{"formula": "LaNiPtGa2", "sg": "P4/nmm", "case": "(103) surface, ending in NiGa over Pt", "xc": "r²SCAN", "vertical relaxation of surface nickel (negative towards the centre of the slab) [Å]": -0.45, "vertical relaxation of surface gallium (negative towards the centre of the slab) [Å]": -0.02}